First-principles data

substrate-free ZrO₂ film 6 cation layers thick, cut parallel to the (001) plane of the monoclinic P21/c crystal, 2×1 cell with bare faces: 1 Ge substituted for Zr, 54 Å² cell, dopants in the central layers / r2SCAN on r2SCAN+rVV10 geometries (remark: not checked against measurements; the doped film is only metastable) / solution energy (taking up rutile GeO2 and giving off monoclinic ZrO2): 0.584 eV per Ge / magnitude of the change on doping in the vacuum-level step: 0.16 eV